formula  symmetry  system  functional  harmonic average of the effective mass of holes over crystal directions [m_0]
Ge3SnSeTe3  R3m  -  DFT-r2SCAN  0.193
C6H14Te5  C2  pressure: 3 GPa  rVV10  1.107